DFT results

Task: estimate the rigid-ion Morse (force field) result for rhombohedral MgZnO2 [R-3m, no. 166].
Answer: volume 9.3 Å³/atom

Q: What does DFT-PBE give for orthorhombic VMo4 [Fmmm, no. 69]?
A: The volume is 15.3 Å³/atom.

Q: What does revPBE give for orthorhombic InGaAlP3 [Imm2, no. 44] (+1% biaxial strain in the (001) plane)?
A: The volume is 23.4 Å³/atom.

Task: estimate the DFT (LDA) result for rhombohedral Mn2HfTiO6 [R3, no. 146].
Answer: volume 10.6 Å³/atom

Q: What does DFT-PBEsol give for rhombohedral NiAu [R-3m, no. 166]?
A: The volume is 13.9 Å³/atom.

Q: What does DFT-PBE give for orthorhombic Mn2FeCo [Pmm2, no. 25] (remark: doubtful)?
A: The volume is 10.4 Å³/atom.

Task: estimate the DFT-PBEsol result for hexagonal Mn3Sn [P6_3/mmc, no. 194] (-0.5% biaxial strain in the (0001) plane).
Answer: volume 13.2 Å³/atom

Task: estimate the MACE-MPA-0+D3(BJ) (machine-learned potential) result for rhombohedral BaGeO3 [R32, no. 155].
Answer: volume 14.6 Å³/atom